Calculated properties

a mean-field microkinetic model on rev-vdW-DF2 (worse than guessing on published processes) gives tungsten thermal ALD on the W(110) surface by alternating WBr₅ and HCOOH pulses (doses: 10 Pa for 2 s then 100 Pa for 10 s, with 5 s purges) (remark: this model missed its lab check; saturation is unsure, as dense layers rebuild the surface; no growth of W; that may be false, as this functional puts deposition too far uphill) a net areal density of W atoms added per cycle at 100 °C of 0.00 atoms/nm².